When interstitial K in amorphous W36Si14N50 (relaxed from the largest voids, site-averaged) is calculated with PBEsol on r2SCAN geometries (remark: the same calculation in r2SCAN missed its lab check; a learned potential made the glass; the glass settled further at some sites; other atoms move most in some hops; single hops understate the barrier to diffusion), the minimum migration energy for one hop is 2.49 eV and the insertion energy at the transition state of the easiest hop, with respect to bulk K is 2.42 eV.
When a titanium vacancy defect in antiferrodistortive SrTiO3 (spin state with total moment 1 μB for defect charge -1 and 0 μB for defect charge -2, metastable form of the defect at charge -1) is calculated with HSE06 + one-dimensional multiphonon theory (remark: one charge is never the lowest (negative U); depends on the cell's size; may include a distortion of the host itself; from an extrapolated curve; other routes probably dominate; such values missed their lab check badly, and real capture can be far faster), the direct multiphonon-emission cross section for valence-band hole capture at 300 K, q = -2 is 4e-16 cm², the direct multiphonon-emission cross section for valence-band hole capture at 150 K, q = -2 is 5e-17 cm², the direct multiphonon-emission cross section for valence-band hole capture at 450 K, q = -2 is 1.2e-15 cm², the hole trapping coefficient at 300 K via direct multiphonon emission, trap charge state -2 prior to capture is 2.6e-09 cm³/s and the thermal activation energy of σ_p near 300 K, hole capture by the defect in charge state -2 is 0.08 eV.
We ran r2SCAN + T-matrix and Boltzmann transport on antimony vacancies in AlSb (F-43m) (net charge +1 per defect, number density 1 x 10^20/cm^3, scattering by free charge carriers excluded) (remark: this method missed its lab check on dopants that give free carriers; the defect's scattering is probably a little low; a lower structure may have been missed; this charge state may not be the stable one) and found that its mean defect-induced phonon scattering rate at 0.5 THz is 0.44 ns⁻¹, its mean defect-induced phonon scattering rate at 1 THz is 10 ns⁻¹, its mean defect-induced phonon scattering rate at 1.5 THz is 96 ns⁻¹, its mean defect-induced phonon scattering rate at 2 THz is 99 ns⁻¹ and its mean defect-induced phonon scattering rate at 3 THz is 120 ns⁻¹.
We ran r2SCAN+rVV10 on SiMeCl3 adsorbed on bare monoclinic HfO2(-111) (coverage 0.76 × 10¹⁴ cm⁻², molecular state) (remark: not checked against measurements; at best metastable, as a reacted form is lower in r2SCAN+rVV10) and found that its adsorption energy, defined as E(adsorbate/surface) − E(surface) − E(free adsorbate) is -1.56 eV.
When a complex of an oxygen vacancy defect and calcium on the gallium site in monoclinic Ga2O3 (charge 0, spin 1/2, on the O site with 3 Ga at a mean 1.91 Å and the Ga site with 6 O at a mean 2.00 Å, about C1 symmetry, nucleus: O with 4 Ga at 1.86 to 2.07 Å, 1.86 Å from the atom with the most spin) is calculated with r2SCAN on HSE06 geometries (remark: this charge is never the stable one; in a test radical the isotropic part was over 25% off the all-electron value), the Fermi contact hyperfine coupling a_iso of ¹⁷O is -35.8 MHz and the ¹⁷O dipolar hyperfine coupling T (A∥ = a_iso + 2T) is -7.30 MHz.
We ran r2SCAN with semicore states on an In atom (bonded to 6 O at 2.04 to 2.43 Å) in amorphous oxide with a metal composition of In:Ga:Zn = 10:1:1 (melt-quench model no. 6, without defects) (remark: such values missed their lab check, which had only other elements; a learned potential made the glass) and found that its C_Q (e²qQ/h) of ¹¹⁵In is -286 MHz.
When gaseous BrF3 (name: bromine trifluoride) is calculated with G0W0@ωB97X-D3(BJ)//ωB97X-D3(BJ) (remark: not checked against measurements), the binding energy of occupied level 9 counted down from the HOMO, degenerate levels counted once is 27.4 eV, the binding energy of occupied level 10 counted down from the HOMO, degenerate levels counted once is 36.7 eV and the binding energy of occupied level 11 counted down from the HOMO, degenerate levels counted once is 39.3 eV.
When TS2 of the aqueous Si(NH2)3-NHSiH3 + H2O reaction assisted by H3PO4 (Si–N cleavage, cluster model of SiN_x) (3 further explicit waters, etchant at 1 mol/L, associative path; at this point: 2 H transfers) is calculated with B3LYP-D4/C-PCM, the distance between the central Si and the leaving N is 1.719 angstrom and the imaginary frequency magnitude is 971 cm^-1.
We ran rev-vdW-DF2//r2SCAN+rVV10 on a neutral N atom on Si's site in Br-terminated Si(001)-(2×1) (2.36 nm² surface cell) (remark: r2SCAN+rVV10 missed its lab check) and found that its E_seg (layer 9 → layer 1), with that site's Br released as ½ Br2(g), negative if favorable is -0.29 eV.
We ran PBE0-D3(BJ)//ωB97X-D3(BJ) on the gas-phase protolysis MoCp2Cl2 + CH3OH → Mo(CH3O)Cp2Cl + HCl (remark: the same calculation in ωB97M-V missed its lab check on transition metals' reaction enthalpies) and found that its enthalpy change of the reaction at 298 K is 68.1 kJ mol⁻¹.
When an N dangling bond (backed by two Si and one Al) with added F near the interface of Si3N4 on the polar faces of Al0.25Ga0.75N (1.1 Å into the amorphous Si3N4 from interface 1, the metal face, (0001), of Al0.25Ga0.75N against Si3N4) is calculated with HSE06 hybrid DFT (remark: one site in one model; the site was built around H, so may be tight; a lower structure may be missing; the passivant doesn't stay bonded at the defect; the defect moves or rebonds away from this site; not checked against measurements), the energy change upon passivation, with atoms supplied by or released as F2 molecules and the Fermi energy at the center of the Al0.25Ga0.75N bandgap (negative when exothermic) is -1.12 eV and the energy of passivation by HF with release of 1/2 H2 (exothermic if negative), Fermi level at mid-gap of Al0.25Ga0.75N is 1.79 eV.
We ran harmonic transition-state theory on rev-vdW-DF2 on HfBr4* → HfBr3* + Br* on Si-terminated HfSi(210) (b < c < a) (remark: this method missed its lab check on barriers) and found that its base-10 logarithm of the forward reaction rate constant in s⁻¹ at 200 °C is 8.6, its base-10 logarithm of the forward reaction rate constant in s⁻¹ at 300 °C is 9.3, its base-10 logarithm of the forward reaction rate constant in s⁻¹ at 400 °C is 9.8, its log10 k_b (s⁻¹ per site, unit coverages) at 300 °C is 8.1 and its log10 of the reactive sticking probability at 300 °C is 0.0.
We ran TASK on interstitial O near the interface of amorphous SiO2 on amorphous InGaZnO4 (model 2) (0.4 Å into the amorphous SiO2 from interface 2, bonded to 2 O at charge +2, bonded to 1 Si + 2 Zn at charge -2) (remark: one site in one model; the same calculation in HSE06 missed its lab check) and found that its E_t − E_v (+2/+1), a-InGaZnO4 is 0.00 eV and its E_t − E_v (+1/0), a-InGaZnO4 is 0.26 eV.
When a Ga atom (with a share of the trapped electrons; neighbours O at 1.87, 1.90 and 1.93 Å; nearest metal Ga at 2.71 Å; 1.58 Å from the defect) at an O vacancy (charge 0; the missing O was bonded to 2 Ga and 1 Zn; nearest metals Ga at 1.2 Å, Ga at 1.6 Å, Zn at 2.1 Å, Zn at 2.8 Å and Ga at 3.2 Å) in amorphous GaZnO_x (Ga/Zn = 1/1) is calculated with LAK ΔSCF on r2SCAN geometries (remark: not checked against measurements; a learned potential made the glass), the Ga 2p core-level binding energy shift relative to the Ga average in the defect-free film is -0.17 eV.
When a Cl atom (bonded to Ge of the surface) of reacted PCl3 (split into Cl2P (on Ge) and Cl (on Ge)) on bare Ge(100), with buckled dimers (p(2×2)) (coverage 0.78 per nm²) is calculated with r2SCAN ΔSCF on r2SCAN+rVV10 geometries (remark: not checked against measurements; other products may be lower), the Cl 2p3/2 core-level shift (CLS) from the line of Cl bound to P in gas-phase PCl3 is -3.29 eV, the Cl 2p3/2 BE shift, initial-state part (reference: Cl bonded to P in gas-phase PCl3) is -1.23 eV and the final-state component ΔE_final of the Cl 2p3/2 shift from Cl bonded to P in PCl3 gas is -2.06 eV.
When the gallium recoil atom in InGaAs2 (CuAu-ordered zinc-blende lattice, recoiling atom coordinated by 4 As, 144-atom supercell at 0 K, launched roughly 3° away from [100] (51° from the nearest bonded neighbour), 1.9 Å impact parameter on the As atom 4.5 Å ahead) is calculated with r2SCAN molecular dynamics, the max. KE of any other atom (E_PKA = 6.91 eV) is 0.7 eV, the max. KE of any other atom (E_PKA = 8.29 eV) is 1.1 eV, the max. KE of any other atom (E_PKA = 9.95 eV) is 0.8 eV, the max. KE of any other atom (E_PKA = 11.9 eV) is 0.8 eV, the max. KE of any other atom (E_PKA = 14.3 eV) is 1.8 eV and the max. KE of any other atom (E_PKA = 15.7 eV) is 2.8 eV.
When an In atom (bonded to 6 O; to 5 O without the defect; 2.82 Å from the defect) at an O vacancy (charge 0; the missing O was bonded to 2 In and 2 Ga; nearest metals Ga at 1.6 Å, Ga at 1.7 Å, In at 2.6 Å, In at 2.8 Å and Ga at 3.4 Å) in amorphous InGaO_x (In/Ga = 2/1) is calculated with r2SCAN meta-GGA (remark: not checked against measurements; a learned potential made the glass; includes a lasting rearrangement of the glass; with the core hole its sign may differ), the In 1s BE shift (initial state only) vs. mean In BE of the defect-free film is 0.61 eV and the In 1s binding energy shift in the initial-state approximation, relative to the same atom without the defect is 0.10 eV.
We ran DD-r2SCAN on a complex of a substitutional boron atom and a substitutional aluminum atom in diamond cubic Si (Fd-3m) (spin state with total moment 0 μB for defect charge 0 and 1 μB for defect charge -1) (remark: such values missed their lab check) and found that its E_em^vert (e⁻ capture, initial q = 0) is 1.01 eV, its vertical absorption energy for exciting an electron from the defect at charge -1 to the conduction band is 1.08 eV, its vertical photoluminescence energy for hole capture at charge -1 is 0.07 eV and its vertical excitation energy from the VBM to the defect level, initial charge state 0 is 0.14 eV.
We ran r2SCAN meta-GGA on a complex of rhenium on the molybdenum site and nitrogen on the sulfur site in 2H-MoS2 (2H stacking, cell parameters taken from experiment, defect charge 0) (remark: such values missed their lab check, which had only other elements) and found that its initial-state chemical shift of the Mo 3d binding energy with respect to the defect-free host, averaged over 2 atoms located 2.3 Å from the center of the defect is 0.08 eV, its initial-state chemical shift of the sulfur 2p binding energy for one atom 2.4 Å from the centre of the defect, referenced to the perfect lattice is 0.17 eV, its initial-state chemical shift of the S 2p binding energy with respect to the defect-free host, averaged over 2 atoms located 2.6 Å from the center of the defect is 0.21 eV, its initial-state chemical shift of the S 2p binding energy with respect to the defect-free host, averaged over 2 atoms located 3.2 Å from the center of the defect is 0.28 eV, its initial-state chemical shift of the Mo 3d binding energy with respect to the defect-free host, averaged over 2 atoms located 3.3 Å from the center of the defect is 0.10 eV and its initial-state chemical shift of the S 2p binding energy with respect to the defect-free host, averaged over 2 atoms located 3.4 Å from the center of the defect is -0.08 eV.
We ran r2SCAN-D4/SMD//B3LYP-D4 with no outer waters on the aqueous speciation reaction [ReO3(OH)(H2O)] + C4H6O6 = [ReO3(C4H5O6)(H2O)] + H2O (ligand, in any protonation state: L-tartrate) (remark: not checked against measurements, and ωB97M-V/SMD's mean absolute error on binding constants is 9.3 log units) and found that its log K_eq at 25 °C is -1.1.
We ran ωB97M-V//r2SCAN+rVV10 on the reaction Hf* + F* + NH3(g) → Hf(NH2)* + HF(g) at a top Hf atom (originally bonded to 6 F; already out on the surface, 6.3 Å from its lattice site) on m-HfO2(-111) fluorinated to 18.3 F per nm² (on a reconstructed surface, cell area 1.31 nm²) (remark: not checked against measurements; the surface has many rebuilt forms, and lower ones may exist; the surface is metastable, as it has a lower form) and found that its reaction energy of ligand uptake is 0.84 eV.
We ran r2SCAN+rVV10 on a monolayer of Ga2S2Se adopting the α-In2Se3 structure, layer sequence S–Ga–Se–Ga–S from top to bottom (relaxed from a polar seed structure with metal-anion tetrahedra below and octahedra above) (remark: not checked against measurements) and found that its valence-band maximum (VBM) aligned to the vacuum above the slab (at a fraction 0.16 of the Γ→M line) is -6.509 eV and its conduction band minimum at Γ relative to the top vacuum level is -5.104 eV.
When Si substituting for Cu at the coincidence interface of Al-terminated θ-CuAl2(001) with Ti(0001) (one solute per 1.08 nm² of interface, lattice-matched at 3:15 surface cells with a 15° twist, mismatch strain of 0.1% and -3.6% taken up by Ti) is calculated with r2SCAN meta-GGA (remark: this method missed its lab check; an idealized interface, with no sites tried inside the Ti; the partner has distorted; the host has moments that may be an artifact; the interface was relaxed in a higher electronic state; the conductor would break within itself first; the fracture surfaces are metastable), the Rice-Wang strengthening energy per solute atom (positive = strengthening, negative = embrittling), solute remaining on the CuAl2 surface is 1.20 eV and the segregation-induced change in W_sep per unit area (solute staying on the CuAl2 fracture surface) is 0.18 J/m2.
When an O atom (bonded to 3 Ga and 1 Zn; to 2 Ga and 1 Zn without the defect; 2.57 Å from the defect) at an O vacancy with one H 2.4 Å away (charge -1; as H on metal; the missing O was bonded to 2 Ga and 1 Zn; the metals nearest to the vacant site are Ga at 1.5 Å, Zn at 1.7 Å, Ga at 2.1 Å, Ga at 2.6 Å and Ga at 2.9 Å) in amorphous GaZnO_x (Ga/Zn = 5/1) is calculated with LAK on r2SCAN geometries (remark: such values missed their lab check; a learned potential made the glass; metals trap two of the electrons), the electric quadrupole coupling constant C_Q of the O-17 nucleus is 1.93 MHz.
When the band of the Si-O stretch of O bonded to Hf and Si (mixed with the umbrella of SiH3 bonded to O; antisymmetric Hf-O stretch of O bonded to Hf and Si; the lower in wavenumber of 2 such; one mode per cell) at the reacting site after the step Hf-O-H* + SiH3(NiPr2) → Hf-O-SiH3* + HNiPr2 (earlier: HfCl4 binds at O-H and loses Cl as HCl, then H2O replaces the grafted group's Cl with OH, releasing HCl (three times)) on Q³ α-cristobalite SiO2(101) surface (4.9 SiOH nm⁻²) (cell area 1.6 nm²) is calculated with rev-vdW-DF2 (remark: not checked against measurements; the product may have lower forms), the absolute IR intensity A per cell (E-field perpendicular to the surface) is 340 km/mol.
When Li on Ga's site next to interstitial H in wurtzite GaN (P63mc) (in its lowest form at each charge) is calculated with HSE06 hybrid DFT (remark: not checked against measurements), the lowest principal elastic dipole moment at charge 0 (positive sign: defect expands the lattice) is 4.1 eV, the intermediate principal elastic dipole component, charge 0 (sign convention: positive = expansive) is 6.8 eV and the largest principal value of the elastic dipole tensor in charge state 0 (positive for lattice expansion) is 7.6 eV.
We ran HSE06-D3(BJ)//r2SCAN+rVV10 on the etch step (*N)SiF3 + HF(g) → *NH + SiF4(g) (HF breaking the last Si-N back bond; once the site has reacted with 2 HF; the site also has a dative bond to *NH2) on amorphous Si3N4 functionalized with NH2 (4.3/nm²) and NH (4.3/nm²) (target Si starting with three Si–F bonds (1.61, 1.61, 1.63 Å) and two Si–N bonds (1.73, 2.15 Å), 1.73 Å bond severed, in-plane cell area 1.16 nm²) (remark: not checked against measurements; its edge-sharing tetrahedra may be unusually reactive; one patch of a glass that a learned potential made; one site of one small amorphous model; the surface is metastable, as it has a lower form) and found that its ΔE_rxn with reactants and products at infinite separation is -0.35 eV, its ΔE_rxn from isolated reactants to adsorbed products (before desorption) is -1.03 eV and its E_des of the gaseous product is 0.68 eV.
We ran DD-PBE0 on HSE06 geometries on gold on the zirconium site in baddeleyite (ZrO2) (charge 0, spin 1/2, about C1 symmetry, nucleus: Zr with 7 O at 2.05 to 2.29 Å, 2.12 Å from the atom with the most spin) (remark: this charge is never the stable one) and found that its ⁹¹Zr quadrupole coupling constant C_Q is -16.9 MHz and its Voronoi spin population of the atom is -0.008 electrons.
When vanadium on the germanium site in rutile GeO2 (P42/mnm) (charge +1, atom: O with 1 V at 1.85 Å and 2 Ge at 1.92 to 1.95 Å, 1.9 Å from the defect) is calculated with HSE06 ΔSCF on r2SCAN geometries (remark: such values missed their lab check), the O 1s BE shift vs. pristine crystal is 0.23 eV.
We ran r2SCAN+rVV10 on the reaction Si-O + HBr → Si-Br + H-O of one molecule with one Si-O bond in amorphous SiO_x (x = 1.75) in a supercell of composition Si40O70 (in the reactant complex for cleavage of one typical Si–O bond (length 1.62 Å, Si–O–Si angle 127°, Si center bound to 4 O, departing O to 2 Si)) (remark: the glass is a bond-switching model) and found that its distance of the departing oxygen atom from the attacked silicon atom is 1.62 angstrom, its Si(attacked)–Br(molecule) distance is 4.47 angstrom, its r(Br_mol···H_transferred) is 1.43 angstrom and its distance of the transferred hydrogen atom from the leaving oxygen atom is 2.46 angstrom.
When the reaction Ru(PhEt)* → Ru* + PhEt* on Ru(10-15) (PhEt: ethylbenzene) is calculated with harmonic transition-state theory on RPBE//rev-vdW-DF2 (remark: an adsorbate's ring lies on the surface, and has nearly left its metal; the barrier may be too low, as DFT didn't follow the whole path), the base-10 logarithm of the forward reaction rate constant in s⁻¹ at 200 °C is 1.8, the base-10 logarithm of the forward reaction rate constant in s⁻¹ at 300 °C is 3.7 and the base-10 logarithm of the forward reaction rate constant in s⁻¹ at 400 °C is 5.1.
When a Hf atom (bonded to 1 H at 1.84 Å and 5 O at 1.92 to 2.30 Å; bonded to the added H; 2.0 Å into the amorphous HfO2 from the SiO2/HfO2 interface nearest the channel's lower face) at interstitial H (charge -1; 0.3 Å into the amorphous HfO2 from the SiO2/HfO2 interface nearest the channel's lower face) in a stack of HfO2 on SiO2/Si(110) is calculated with PBEsol ΔSCF on HSE06 geometries (remark: atoms' shifts narrowly missed their lab check; one small model of the interface; without the defect, a final state kept from drawing electrons into an empty level; a final state kept from drawing electrons into an empty level; the frozen core made Hf's shifts 21% too large in test molecules), the Hf 4f CLS vs. the same atom with the defect absent is -0.90 eV, the contribution of initial-state effects to the hafnium 4f XPS shift compared with the same atom without the defect is -0.83 eV and the contribution of final-state screening to the hafnium 4f XPS shift compared with the same atom without the defect is -0.07 eV.